## B6As3PSb2 [P1]
HSE results
remark: doubtful: it includes the strain energy of another functional's geometry
formation energy referenced to the Imm2 phases of B3As2Sb and B3P2Sb: 3.047 meV/atom